Simulation summary

formula; symmetry; system; functional; computed bandgap [eV]; experiment
C54 TiSi2; Fddd; +1.2% uniaxial strain along [100]; GGA-PBEsol; 0.00; unstrained TiSi2 (face-centred orthorhombic, Fddd): band gap = 0 eV (a metal, no gap)